Formula & Space group & Method & MAE per unit volume [MJ/m³] & MAE [meV per magnetic atom] \\
\hline
orthorhombic WCr$_3$B$_4$ & No. 44 & r2SCAN + spin-orbit coupling & 0.58 & 0.13 \\